Simulation summary

At the PBEsol ΔSCF on r2SCAN geometries level, the Ba–S complex (BaHf–SO) in monoclinic HfO₂ in P2₁/c, monoclinic (charge +2, on the O site with 3 Hf at 2.04 to 2.14 Å, atom: Ba with 9 O at 2.34 to 3.15 Å and 1 S at 3.14 Å, part of the defect) (remark: such values missed their lab check, which had only other elements) shows a core-level Ba 3d binding-energy shift (relative to Ba on Hf's site at charge -2) of 2.52 eV.
At the HSE06 (relaxed in HSE06) + transition-state theory with r2SCAN prefactors level, O interstitial in 3:1:1 (In:Ga:Zn) amorphous In-Ga-Zn oxide (site-averaged value) (remark: a learned potential made the glass; not checked against measurements; it may sooner change its charge at most sites; a lower hop is often missed) shows a log10 of the lowest-barrier hop's rate per second (charge -2, the spare oxide ion moves on, at 100 °C) of 0.8, a log10 of the lowest-barrier hop's rate per second (charge -2, the spare oxide ion moves on, at 250 °C) of 4.3 and a log10 of the lowest-barrier hop's rate per second (charge -2, the spare oxide ion moves on, at 400 °C) of 6.2.